DFT results

1. Ru₂Ni in P4/nmm, No. 129, under biaxial strain of +2% in the (100) plane, other dimensions fixed: PBEsol electronic density of states near the Fermi level (within about 0.2 eV) 1.327 states/eV per atom, strain energy per atom 19.91 meV per atom, average in-plane stress (σxx + σyy)/2 (tensile > 0) 12.35 GPa
2. Sn in Fm-3m: PBE+D2 electronic density of states near the Fermi level (within about 0.2 eV) 0.560 states/eV per atom, average vF 14.03 10⁵ m/s, relative energy ΔE (β-Sn structure = 0) 33.45 meV per atom
3. YPtZn in I4mm, No. 107: LDA electronic density of states near the Fermi level (within about 0.2 eV) 0.454 states/eV per atom, average vF 5.238 10⁵ m/s
4. AuCoIn in P6₃/mmc, No. 194: PBE electronic density of states near the Fermi level (within about 0.2 eV) 0.962 states/eV per atom, spin polarization near the Fermi level -49.49 %, largest on-site spin moment 0.799 Bohr magnetons